Computed values

| Crystal | Symmetry | Functional | Result |
|---|---|---|---|
| GeHf | No. 225 | r2SCAN meta-GGA | energy above competing phases 5 meV/atom; states at Fermi level 0.21 per eV per atom |
| Ca$_2$H$_6$Rh | No. 123 | r2SCAN meta-GGA | energy above competing phases -3 meV/atom |